DFT results

cesium aluminate (CsAlO2) (Fd-3m) by time-dependent LDA => main peak position of the TDDFT energy-loss function 23.1 eV
Li2CS3 (C2/c) by time-dependent LDA => main peak position of the TDDFT energy-loss function 18.3 eV
Ra2BeCl6 (Fm-3m) by time-dependent LDA => main peak position of the TDDFT energy-loss function 23.8 eV
osmium monoboride (OsB) (P63/mmc) by time-dependent LDA => main peak position of the TDDFT energy-loss function 29.2 eV
Be4ON2 (Fd-3m) by time-dependent r2SCAN => main peak position of the TDDFT energy-loss function 25.8 eV
rhombohedral BiAlO3 by time-dependent r2SCAN => main peak position of the TDDFT energy-loss function 22.1 eV
Os2Rh intermetallic (P63/mmc) by time-dependent LDA => main peak position of the TDDFT energy-loss function 31.9 eV
BeHCl (P212121) by time-dependent LDA => main peak position of the TDDFT energy-loss function 20.7 eV